Computed values

1. zincite (ZnO), complex formed by N on the O site and S on the O site, charge -1, atom: Zn with 1 N at 1.90 Å, 2 O at 2.00 to 2.01 Å and 1 S at 2.27 Å, 1.9 Å from the defect: r²SCAN ground-state q_Bader(Zn) 1.11 e, Δq_Bader(Zn) relative to the pristine bulk -0.16 e
2. clean amorphous InGaZnO₄, surface Zn atom (bonded to 3 O, and to N of the adsorbate; 1.5 Å below the adsorbate-free surface's top heavy atom) beside intact adsorbed Ti(NMe2)4, coverage 0.86 per nm²: r2SCAN on r2SCAN+rVV10 geometries (remark: one small patch, and a learned potential made the glass; at best metastable, as a reacted form is lower) Bader atomic charge q(Zn) in the electronic ground state 1.26 e, Bader charge of Zn with the core hole (hole charge included) 1.83 e